{"compound": "FeRhCoSi", "space_group": "F-43m", "system": "+1% uniaxial strain along [001]", "method": "MACE-MPA-0 (machine-learned potential)", "remark": "without LO-TO splitting", "highest-frequency Γ mode without LO–TO splitting [cm-1]": 275}
{"compound": "orthorhombic Nb₃Ir₂NiZnAl₂", "space_group": "Amm2, no. 38", "method": "r2SCAN+SOC", "cell volume per atom [Å^3/atom]": 15}